Task: estimate the PET-MAD-S 1.6 (machine-learned potential) result for Nb<sub>2</sub>Zr<sub>3</sub>C<sub>4</sub> in C2/m, monoclinic (remark: without LO-TO splitting).
Answer: highest zone-center phonon frequency 637 cm⁻¹

Q: What does optB86b-vdW give for Co<sub>2</sub>TaY<sub>2</sub> in Immm, orthorhombic?
A: The density of states within about 0.2 eV of the Fermi level is 0.953 states/eV per atom.

Task: estimate the r2SCAN-L result for Rh<sub>2</sub>SrSe<sub>6</sub> in P-31m, trigonal.
Answer: volume 23.9 Å³ per atom

Task: estimate the r2SCAN result for BiY<sub>2</sub>C<sub>2</sub> in I4/mmm, tetragonal.
Answer: density 6.595 g/cm³, mean distance to the nearest neighbour 2.597 Å, lattice constant a 3.637 Å, lattice constant c 15.64 Å and mean distance from the C site to its 4 nearest neighbours 2.368 Å

Q: What does r2SCAN give for Nb<sub>2</sub>FePb<sub>3</sub>O<sub>9</sub> in P-3m1, trigonal (constrained to the Ba<sub>3</sub>FeNb<sub>2</sub>O<sub>9</sub> lattice)?
A: The mean distance to the nearest neighbour is 2.134 Å and the mean distance from the Pb site to its 12 nearest neighbours is 2.896 Å.

Q: What does r2SCAN give for Pb3Ge5Se2Te6 in Cm?
A: The calculated smallest direct gap is 0.401 eV.

Q: What does HSE06 give for SnZrMg<sub>2</sub>N<sub>4</sub> in P2/m, monoclinic?
A: The calculated smallest direct gap is 2.764 eV.

Task: estimate the LDA result for tetragonal SrAg2GeSi in I4mm, No. 107.
Answer: density of states within about 0.2 eV of the Fermi level 0.297 states/eV per atom

Task: estimate the HSE06 result for SnGeSSe in Pm, monoclinic.
Answer: calculated smallest direct gap 1.017 eV

Q: What does GFN1-xTB (tight binding) give for Ga4AlInN6 in #65 (-1.6% uniaxial strain along [001]) (remark: without LO-TO splitting)?
A: The highest zone-center phonon frequency is 488 cm⁻¹.

Q: What does rMS-RPBEl give for Ga<sub>2</sub>InAlCu<sub>2</sub>Ag<sub>2</sub>Se<sub>4</sub>Te<sub>4</sub> in C2, monoclinic (biaxial ε<sub>∥</sub> = +1%, (100) plane)?
A: The calculated band gap is 0.39 eV.

Task: estimate the MACE-MPA-0 (machine-learned potential) result for In<sub>3</sub>BNAs<sub>3</sub> in R3m, rhombohedral (remark: without LO-TO splitting).
Answer: highest zone-center phonon frequency 600 cm⁻¹